Simulation summary

Formula, Symmetry, Method, Result
orthorhombic NaCuThS3, "Cmcm, orthorhombic", DFT-r2SCAN, nearest-neighbour Cu–S distance 2.30 Å; nearest-neighbour Th–S distance 2.78 Å; nearest-neighbour Na–S distance 2.98 Å
skutterudite Co2Ge3S3, -, DFT-r2SCAN, m*_DOS (electrons) 5.0 mₑ; conduction-band effective DOS at 300 K 2.8e+20 cm⁻³; energy of the next conduction band above the lowest one 0.02 eV; effective mass of a hole (m*_h) 0.30 mₑ; valence-band density-of-states effective mass 0.28 mₑ; effective DOS N_v (T = 300 K) 3.8e+18 cm⁻³
monoclinic Sc6GaS5, "C2/m, monoclinic", DFT-r2SCAN, "intraband plasma frequency 4.19 eV; v_F,rms 5.63 ×10⁵ m/s; product of electrical resistivity ρ and carrier mean free path λ 16.5 ×10⁻¹⁶ Ω m²; lowest free-carrier plasma energy 4.00 eV; Drude plasma energy (maximum over directions) 4.38 eV; ρλ along the most favorable axis 15.7 ×10⁻¹⁶ Ω m²"
monoclinic NaTl3Np2S6, "C2/m, monoclinic", r²SCAN+rVV10, "hole effective mass m_h* at 7° from [001] 0.56 mₑ; b-axis hole mass m_h,b 1.8 mₑ; hole effective mass at 7° from the a* axis 3.4 mₑ"
rhombohedral K4ScPu3O8, "R-3m, rhombohedral", DFT-r2SCAN, electron mass m* in the basal (ab) plane 0.92 mₑ; conduction-band effective mass along c 1.5 mₑ
monoclinic Rb3Au3Cl8, "C2/c, monoclinic", r²SCAN with spin–orbit coupling, valence-band spin-splitting energy 0.00 meV; linear spin-splitting coefficient for holes 0.00 eV Å; spin-splitting energy ΔE (CB) 0.00 meV; spin-splitting coefficient α for conduction electrons 0.00 eV Å
tetragonal Sc6C2Sb3, "I4/mmm, tetragonal", DFT-r2SCAN, interband part of Im ε(ω) at a photon energy of 3 eV 15; interband part of Im ε(ω) at a photon energy of 5 eV 9.2
tetragonal BaPd2AsP, "I4/mmm, tetragonal", DFT-r2SCAN, interband part of Im ε(ω) at a photon energy of 0.5 eV 32; interband part of Im ε(ω) at a photon energy of 0.75 eV 19; interband part of Im ε(ω) at a photon energy of 1 eV 14; interband part of Im ε(ω) at a photon energy of 1.25 eV 15; interband part of Im ε(ω) at a photon energy of 1.5 eV 11; interband part of Im ε(ω) at a photon energy of 2 eV 9.6